Calculated properties

## Ge-doped wurtzite Al0.75Sc0.25N with Ge on 6.25% of cation sites and charge-compensating vacancies on 2.08% of cation sites, zero stress, single Al32Sc12Ge3N48 SQS, homogeneous polarization switching via the nonpolar h-BN-like phase
r2SCAN+rVV10 results
remark: this method missed its lab check; real films switch at far lower fields
intrinsic E_c from the steepest slope of the path (forward): 19.1 MV/cm
theoretical intrinsic coercivity from the steepest slope of the polarization-reversal path, backward: 19.1 MV/cm

## amorphous InGaZnO4 (a-InGaZnO4), Ga atom (bonded to 4 O; 3.93 Å from the defect) at an O vacancy (charge 0; the missing O was bonded to 2 In and 1 Ga; nearest metals In at 1.9 Å, In at 1.9 Å, Ga at 3.0 Å, In at 3.1 Å and Ga at 3.5 Å)
LAK on r2SCAN geometries results
remark: such values missed their lab check; a learned potential made the glass
⁷¹Ga quadrupolar coupling constant C_Q: -9.6 MHz

## reaction Ti(HN(CH3)2)(N(CH3)2)(NH)* → Ti(N(CH3)2)(NH)* + HN(CH3)2* on N/Ti-terminated TiN(100)
RPBE//rev-vdW-DF2 results
activation energy from the adsorbed reactant: 0.71 eV

## amorphous Si3N4 with 4.3 NH2 and 4.3 NH per nm², bis(ethylcyclopentadienyl)ruthenium adsorbed on a full inhibitor layer of HCOOH (bound by HCOOH + NH2* → CHO2* + NH3; 4.3 per nm²), less one molecule per cell,, 1.16 nm² cell, gas at 10 Pa
transition-state theory on ωB97M-V//r2SCAN+rVV10 results
remark: not checked against measurements; crowded by its periodic images; one patch of a glass that a learned potential made; the slab has a lower form; with estimated vibrations
log10 θ_mol,eq (fractional, non-reactive) at 250 °C: -4.1

## monoclinic (P21/c) HfO2 with Ca on 3.12% of the cation sites and compensating vacancies on 1.56% of the O sites, clamped to the polar phase's (001) plane at -1% biaxial strain, in its own lowest orientation, one quasi-random Hf31CaO63 cell
r2SCAN meta-GGA results
remark: not checked against measurements
energy above the polar Pca2_1 film: -43.9 meV per formula unit

## aqueous conversion of [Cu(C3H6NO2)(H2O)] (distorted T-shaped, singlet, ligand bound by 1 amine N and 1 carboxyl O) to [Cu(C3H6NO2)(H2O)2] (T-shaped, singlet, ligand bound by 1 amine N), balanced by liquid water; ligand, in any protonation state: L-alaninate
ωB97M-V/SMD//B3LYP-D4 with no outer waters results
remark: not checked against measurements
standard free energy change ΔG° at 25 °C: 17.0 kJ/mol

## 3C-SiC (space group F-43m), Mn on C's site, charge +1, 2 unpaired electrons, Mn relaxed off the site, like an interstitial beside a vacancy, no free-carrier scattering, 1e20 defects/cm³
r2SCAN + T-matrix and Boltzmann transport results
remark: this method missed its lab check on dopants that give free carriers; the defect's scattering is probably a little low; leaves out scattering by the defect's spin or reorientation; may not be converged in the phonon mesh
relative reduction in κ_ph (300 K): 61 %
excess thermal resistivity at 300 K: 3.1 m K/kW

## α-GaN, vacant N site next to H at an interstitial site, spin-polarized, total moment 1 μB at charge state +1 and 0 μB at charge state 0
HISS results
remark: one charge is never the lowest (negative U); such values missed their lab check
emission bandwidth at 0 K for hole capture by a center of charge 0: 0.47 eV